First-principles data

Compound & Symmetry & System & Theory & Remark & Result \\
\hline
Na$_{2}$Zn$_{2}$GeSn & No. 187 & - & DFT (PBEsol) & - & elastic tensor component C$_{44}$ 17.65 GPa; Poisson's ratio (Voigt–Reuss–Hill average) 0.234; polycrystalline longitudinal sound velocity 3.743 km s⁻¹; polycrystalline shear wave velocity 2.205 km s⁻¹; Debye temperature Θ$_{D}$ from the average sound velocity 265.8 K \\
Hg$_{2}$Cd$_{4}$S$_{3}$TeSe$_{2}$ & No. 8 & -3.6% (001) biaxial strain & SevenNet-0 (machine-learned potential) & - & cell volume per atom 28 Å3/atom \\
Cs2NaAsBr2Cl4 & I4/mmm & - & DFT (PBEsol) & doubtful: the cell and its end members may not have kept one structure & ΔH$_{mix}$ relative to Cs$_{2}$NaAsBr$_{6}$ (Fm-3m) and Cs$_{2}$NaAsCl$_{6}$ (Fm-3m) 4.970 meV/atom \\
In2AlGaP3As & Cm & +0.5% biaxial strain in the (010) plane & DFT (PBEsol) & doubtful & average electronic part of the relative permittivity 11.00; orientationally averaged refractive index in the long-wavelength limit 3.317 \\
AlFeRuHf & No. 216 & - & DFT (PBEsol) & - & Debye temperature Θ$_{D}$ from the average sound velocity 404.6 K \\
AlGa$_{2}$P$_{2}$As & No. 119 & - & DFT (r2SCAN) & - & cell volume per atom 21 Å3/atom \\
CuGd$_{3}$O$_{6}$ & No. 2 & - & DFT (r2SCAN) & - & shear modulus (VRH average) 58.97 GPa; Young's modulus (Voigt–Reuss–Hill average) 154.9 GPa; largest on-site spin moment 6.913 μB; Poisson's ratio (Voigt–Reuss–Hill average) 0.313; polycrystalline longitudinal sound velocity 5.255 km s⁻¹; polycrystalline shear wave velocity 2.742 km s⁻¹ \\
Fe$_{3}$SnGe$_{2}$ & No. 191 & -1.5% uniaxial deformation along [11-20], cell otherwise fixed & DFT (r2SCAN) & - & net magnetic moment μ 1.1 μB per atom \\
ZnPdPtHf & No. 119 & - & DFT (PBEsol) & - & mean density of states in a window of roughly ±0.2 eV centred on E$_{F}$ 0.331 states/eV per atom; Fermi-surface average of v$_{F}$ 2.511 10⁵ m/s; shear modulus (VRH average) 54.43 GPa; Young's modulus (Voigt–Reuss–Hill average) 149.0 GPa; elastic tensor component C$_{11}$ 210.7 GPa; elastic tensor component C$_{12}$ 172.0 GPa \\
Ag4Si & I-42m & - & PET-OMat-S (machine-learned potential) & without LO-TO splitting & ω$_{max}$(Γ) 305 cm⁻¹ \\
CaV2O6 & C2/m & - & DFT (r2SCAN) & - & cell volume per atom 14 Å3/atom \\
ZnLiKS$_{2}$ & No. 119 & - & HSE06+BSE & - & n$_{BSE}$(589 nm) 2.300 \\
InAu$_{2}$PdCo & No. 156 & - & DFT (r2SCAN) & not the ground state & cell volume per atom 18 Å3/atom \\
stannite SnHgCu$_{2}$S$_{4}$ & - & -1% axial strain in the [110] direction & r2SCAN+SOC & - & cell volume per atom 21 Å3/atom \\
InCuBe$_{2}$Te$_{4}$ & No. 121 & with the lattice vectors of Be$_{2}$CuGaTe$_{4}$ & DD-r2SCANH & - & theoretical minimum direct energy gap 2.283 eV \\
TaSbO$_{5}$ & No. 129 & - & DFT (PBEsol) & doubtful & hole effective mass m$_{h}$* harmonically averaged over directions 1.919 mₑ \\